DFT results

Pd7GeP2 (I4/mmm) was studied in r2SCAN, where its energy width ΔE of the hyperbolic window equals 0.00 eV and its mean imaginary part of the interband dielectric function from 800 to 2500 nm equals 37.